crystal & symmetry & case & functional & remark & result \\
\hline
W self-adatom on W(110) with 25 at.% Si in the outermost layer & - & - & transition-state theory on PBEsol with r2SCAN+rVV10's prefactor & not checked against measurements; the added element's arrangement is assumed; the prefactor is assumed, and may be tenfold off & rate per path of exchange with a surface atom (25 °C) 440 s⁻¹; rate per path of exchange with a surface atom (100 °C) 43000 s⁻¹; rate per path of exchange with a surface atom (250 °C) 7.9e+06 s⁻¹; rate per path of exchange with a surface atom (400 °C) 1.4e+08 s⁻¹ \\
the aqueous cleavage of the Si-O bond of Si(OH)3-OAl(OH)3⁻ (a cluster model of a silicate of Al) by HF2⁻ & - & 3 further explicit waters, etchant at 1 mol/L, associative path & r2SCAN-D4/SMD//B3LYP-D4 & this method missed its lab check; continuum solvation is poor at so high a charge; includes the metal's uptake of water; the metal may hold too few waters; forms with a further bridge, which can be much lower, were left out & Gibbs energy of the product complex relative to the separated reactants (25 °C) 2.6 kJ/mol \\
M-phase (P21/c) Hf0.5Zr0.5O2 (100) film with 5 layers of metal ions and vacuum on both sides & - & layered order with Hf and Zr each on every other plane, no surface passivation & r2SCAN+rVV10 & not checked against measurements & surface energy (mean of both faces) 2.29 J/m2; energy relative to the bulk monoclinic (P21/c) phase 782.8 meV per cation; magnitude of the difference between its faces' vacuum levels 0.23 eV \\
amorphous HfO2 with 6.7 OH per 100 Å² of surface & - & reaction O-H* + HfCp(NMe2)3 → O-Hf(C5H5)(NMe2)2* + HNMe2 (HfCp(NMe2)3 = (cyclopentadienyl)tris(dimethylamido)hafnium) at a full inhibitor layer of isopropanol (bound by iPrOH + OH* → C3H7O* + H2O; 5.0 per nm²), less one molecule per cell,, 1.19 nm² periodic slab model & ωB97M-V//r2SCAN+rVV10 & not checked against measurements; from a constrained structure, not a true saddle; one patch of a glass that a learned potential made & transition-state energy (relative to the separated reactants) 3.45 eV; activation barrier (from the adsorbed state) 4.26 eV; shift of the transition-state energy by the inhibitor (inhibited less uninhibited surface, each at its best site) 5.26 eV \\
bare RuAl(110) & - & surface Ru atom (bonded to 6 Al and 4 Ru, and to Cl of the adsorbate; 0.1 Å above the adsorbate-free surface's top heavy atom; one of 3 alike) beside reacted GaCl3 (split into ClGa (on Ru) and 2 × Cl (on Al and Ru)), coverage 1.00 per nm² & r2SCAN on r2SCAN+rVV10 geometries & other products may be lower & Bader charge of Ru (ground state) -1.53 e; Bader charge of Ru (with the core hole, counting its charge) -1.39 e \\
LaIr2Si2 & I4/mmm & r2SCAN structure & LAK + Boltzmann transport with a constant mean free path & the same calculation in r2SCAN missed its lab check; so anisotropic that a polycrystal's value can lie far from the mean & ordinary weak-field Hall coefficient at 295 K (negative if electron-like) (field along a) 4.30 ×10⁻¹⁰ m³/C; ordinary weak-field Hall coefficient at 295 K (negative if electron-like) (field along c) 0.503 ×10⁻¹⁰ m³/C; ordinary weak-field Hall coefficient at 295 K (negative if electron-like) (averaged over directions) 3.03 ×10⁻¹⁰ m³/C \\
a-In–Ga–Zn–O with cation ratio In:Ga:Zn = 1:1:2 & - & Zn atom (bonded to 4 O at 1.93 to 1.97 Å), quenched sample no. 5, free of defects & HSE06 on r2SCAN geometries & such values missed their lab check; a learned potential made the glass & quadrupole coupling C_Q of ⁶⁷Zn -10.2 MHz \\
WF6 adsorbed on θ-TaN(0001) whose next N layer is fully replaced by NH & - & adsorbed as the whole molecule, 1.12 per square nanometre & r2SCAN+rVV10 & not checked against measurements; the program warned about an electronic state; an idealized termination & adsorption energy (negative if bound) -1.00 eV \\
hexagonal tantalum silicide (TaSi2) & P6_222, #180 & point defect Ti_i & RPBE on r2SCAN geometries & not checked against measurements & solution energy (against bulk Ti) 4.45 eV \\
a single Mo adatom on Si(111), with one Cl on each top Si atom & - & - & rev-vdW-DF2 & the same calculation in r2SCAN+rVV10 missed its lab check on barriers; it has partly or wholly broken a bond of the surface; assumes that the spin changes freely along the path & hopping diffusion barrier in the easiest direction 1.074 eV \\
an isolated pair of neutral I and Tl atoms & - & lowest electronic state found, relative to the separate atoms & scalar-relativistic CCSD(T) & not checked against measurements; lacks spin-orbit coupling, which matters here & interaction energy (1.2 Å apart) 156.8 eV; interaction energy (1.3 Å apart) 102.9 eV; interaction energy (1.4 Å apart) 68.18 eV; interaction energy (1.5 Å apart) 45.36 eV; interaction energy (1.6 Å apart) 30.07 eV; interaction energy (1.8 Å apart) 12.42 eV \\
Os/Os(0001), single adatom at an A-type step & - & - & transition-state theory on r2SCAN+rVV10 & this method missed its lab check on barriers & rate per path of hopping on the terrace (25 °C) 0.020 s⁻¹; rate per path of hopping on the terrace (100 °C) 15 s⁻¹; rate per path of hopping on the terrace (250 °C) 28000 s⁻¹; rate per path of hopping on the terrace (400 °C) 1.8e+06 s⁻¹ \\
an isolated pair of neutral Ge and Hf atoms & - & lowest electronic state found & scalar-relativistic r2SCAN & - & highest occupied orbital energy (0.35 Å apart) -5.38 eV; highest occupied orbital energy (0.4 Å apart) -6.88 eV; highest occupied orbital energy (0.45 Å apart) -6.53 eV; highest occupied orbital energy (0.5 Å apart) -5.77 eV; highest occupied orbital energy (0.6 Å apart) -4.54 eV; highest occupied orbital energy (0.7 Å apart) -4.53 eV \\
wurtzite Al0.67Sc0.33N with Hf on 2.08% of the cation sites and C on 2.08% of the anion sites & - & fully relaxed, single Al31Sc16HfCN47 SQS & r2SCAN+rVV10 & - & longitudinal sound speed along c at open circuit 8.49 km/s \\
amorphous TiO2 with 4.1 OH per 100 Å² of surface & - & reaction O-[C5H13O2Si]* + Hf(NMe2)4 → O-Hf(NMe2)3* + [C5H13O2Si]NMe2* (Hf(NMe2)4 = tetrakis(dimethylamido)hafnium) at a full inhibitor layer of trimethoxy(propyl)silane (bound by Si(nPr)(OMe)3 + H* → SiC5H13O2* + CH4O; 2.0 per nm²), less one molecule per cell,, surface cell area 1.46 nm², p = 10 Pa & transition-state theory on HSE06-D3(BJ)//r2SCAN+rVV10 & not checked against measurements; an unconfirmed saddle; one patch of a glass that a learned potential made; with estimated vibrations & log10 of the rate constant of the reaction from the adsorbed state in s⁻¹ (250 °C) -5.6 \\
gallium arsenide (GaAs) & - & point defect Al_i, charge state +3, free-carrier scattering neglected, defect concentration 1 × 10²⁰ cm⁻³ & PBEsol (partly with r2SCAN force constants) + T-matrix and Boltzmann transport & the same calculation in r2SCAN missed its lab check on dopants that give free carriers; the defect's scattering is probably a little low & mean phonon-defect scattering rate from the force-constant change alone (0.5 THz) 0.011 ns⁻¹; mean phonon-defect scattering rate from the force-constant change alone (1 THz) 0.32 ns⁻¹; mean phonon-defect scattering rate from the force-constant change alone (1.5 THz) 13 ns⁻¹; mean phonon-defect scattering rate from the force-constant change alone (2 THz) 71 ns⁻¹; mean phonon-defect scattering rate from the force-constant change alone (3 THz) 56 ns⁻¹; mean phonon-defect scattering rate from the force-constant change alone (4 THz) 280 ns⁻¹ \\